DFT results

interstitial H in loosely packed, low-density amorphous InGaZnO4 (4.75 g/cm³), model 5 (168 atoms/cell) by HISS + transition-state theory with r²SCAN prefactors (remark: a learned potential made the glass; the activation energy is too high, to judge by measurements) -> log10 of the diffusivity's Arrhenius prefactor in cm²/s (charge +1, 100 to 400 °C) -0.7